r2SCAN run on amorphous InGaZnO₄ generated with a cooling rate of 270 K/ps, O atom (bonded to 3 In and 1 Zn; 2.94 Å from the defect) at an O vacancy holding one H (charge -1; as H on metal; the missing O was bonded to 2 In and 2 Zn; nearest metals Zn at 1.9 Å, In at 2.0 Å, In at 2.5 Å, Zn at 2.8 Å and In at 3.5 Å) (remark: such values missed their lab check; a learned potential made the glass; metals trap two of the electrons, and in HSE06 such forms are almost never as stable as charge +1; includes a lasting rearrangement of the glass) finished: C_Q(¹⁷O) = -1.21 MHz, asymmetry η_Q of the quadrupole coupling tensor = 0.67
r2SCAN run on monoclinic hafnium(IV) oxide in P2₁/c, #14, N substitutional on O, oxygen site having 3 hafnium neighbours, mean distance 2.08 Å, excess of spin-up over spin-down worth 1 μB at charge +6 and 0 μB at charge +5, charge +5 relaxed to a metastable form (remark: it has rearranged away from the named sites; an unsure charge correction; one charge would lose its carrier to a band; such energies were too low in their lab check) finished: vertical emission energy for radiative capture of an electron by the defect in charge state +6 = 3.17 eV
r2SCAN run on amorphous Ga-Zn-O with Ga:Zn = 2:1, O atom (neighbours Ga at 1.81 Å (which has 4 O), Ga at 1.87 Å (5 O), Zn at 2.13 Å (4 O); 2.39 Å from the defect) at interstitial H (charge 0; as H on metal; nearest metals Zn at 1.8 Å, Zn at 1.9 Å, Zn at 2.8 Å, Zn at 3.1 Å and Ga at 3.3 Å) (remark: a learned potential made the glass; this form is never the stable one in HSE06) finished: one-third of the trace of the ¹⁷O hyperfine tensor = -38.0 MHz, smallest-magnitude principal component of the oxygen-17 hyperfine interaction = -28.0 MHz, principal ¹⁷O HFCC (middle in magnitude) = -28.1 MHz, principal ¹⁷O hyperfine coupling constant of largest magnitude = -57.7 MHz
ωB97M-V/SMD//B3LYP-D4 run on second activated complex formed as water breaks the Si–Ge bond of Si(GeH₃)(OH)₂-GeH₃ (a cluster mimicking SiGe) with the help of NH₃ in an aqueous medium, 3 further explicit waters, etchant at 1 mol/L, associative path; at this point: Si-Ge breaks and H transfer finished: Wiberg bond index (WBI) for the Si-Ge bond to the departing group = 0.70, IAO partial charge of the central Si = 1.28 e, leaving Ge atom charge (IAO) = -0.05 e